DFT-r2SCAN gives Cl on C's site in B4C (Cm) (on the 2a site with 4 B neighbours at a mean 1.56 Å) (remark: a lower state may be missing) a no. of unpaired e⁻ (charge +1) of 0.0.
LC-ωPBE-D3(BJ)/SMD//B3LYP-D4 gives the aqueous cleavage of the Sc-N bond of ScCl2(H2O)-NHSc(OH)2(H2O) (a cluster model of ScN) by F⁻ (3 further explicit waters, etchant at 1 mol/L, a path on which the metal first binds the new group) (remark: this method missed its lab check; the metal has fewer neighbors than in many solids, so may react far more easily than its film; the metal may hold too few waters; ωB97M-V's barriers on metals are below measured ones; forms with a further bridge, which can be much lower, were left out) a ΔG‡(25 °C, largest rise from reactants or any earlier minimum) of 59.1 kJ/mol and a base-10 logarithm of the per-bond Eyring rate in s⁻¹ at 25 °C and an etchant concentration of 1 mol L⁻¹ of 2.4.
r²SCAN+rVV10//rev-vdW-DF2 predicts that the reaction Zr(CH3)Cp2Cl* + H* → ZrCp2Cl* + CH4* on Al-terminated D023-ZrAl3(110) (remark: this method puts whole depositions too far uphill) has a reaction energy for separately adsorbed reactants and products of -0.66 eV.
DFT-r2SCAN predicts that the Mn-Mg pair (MnGa–MgGa) in wurtzite GaN (energetically preferred configuration in each charge state) (remark: not checked against measurements) has a charge-state transition level (+/0) referenced to the VBM of 0.82 eV, a shift per unit pressure of the (+1/0) defect level measured from the valence band edge, ET − EV of 3 meV/GPa and a pressure derivative of the (+1/0) level depth below the conduction-band minimum of 33 meV/GPa.